First-principles data

Task: estimate the RPBE//rev-vdW-DF2 result for the dissociation of adsorbed CH3N into adsorbed CH2N and H on Mo(321) (remark: not checked against measurements).
Answer: reaction energy (each species adsorbed separately) -0.28 eV

Q: What does RPBE//rev-vdW-DF2 give for the dissociation of adsorbed CH3C(CH)CHC(CH2)CH2 into adsorbed CH3C(C)CHC(CH2)CH2 and H on Ru(10-15) (remark: not checked against measurements)?
A: The reaction energy (each species adsorbed separately) is -0.44 eV.